| Crystal | Space group | Case | Theory | Remark | Result |
|---|---|---|---|---|---|
| EuZnSbF | - | (100)-oriented film, around 8 Å in thickness | r2SCAN | - | electron affinity χ 2.7 eV |
| monoclinic Nb₂W₆Mo₃ | C2/m, no. 12 | - | PBEsol | without LO-TO splitting | highest optical phonon frequency at Γ 260 1/cm |